Computed values

rev-vdW-DF2 with spin-orbit coupling gives a stack of 6 MoS₂ monolayers in AbA CaC AbA BcB AbA BcB order (stacking sequence read from the bottom up, capital letters denote anions) (remark: not checked against measurements) a CBM weight on layer 5 from the bottom of 8 % and a CBM weight on layer 6 from the bottom of 2 %.